1. Si3GeSn2 (space group I-4m2): LDA (remark: without LO-TO splitting) top zone-centre optical mode 374 cm-1
2. MgSn4Se5 (space group R-3m), +0.5% biaxial strain in the (0001) plane: PET-OMat-S (machine-learned potential) (remark: without LO-TO splitting) top zone-centre optical mode 226 cm-1
3. tetragonal PbCa4O5 (space group I4/m): r2SCAN (remark: without LO-TO splitting) top zone-centre optical mode 417 cm-1
4. KIF6 (space group R-3): r2SCAN+D4 (remark: without LO-TO splitting) top zone-centre optical mode 570 cm-1